Calculations on PdCuNaH4 [I-4m2] with LDA (remark: doubtful) yield a density of states within about 0.2 eV of the Fermi level of 0.069 states/eV per atom.